First-principles data

In2AlN3 (I-4m2)
functional: HSE06
calculated energy band gap: 1.6 eV

ScTi2PtN (100) (I4/mcm), slab thickness = 5.7 Å
functional: HSE06
calculated energy band gap: 0.0 eV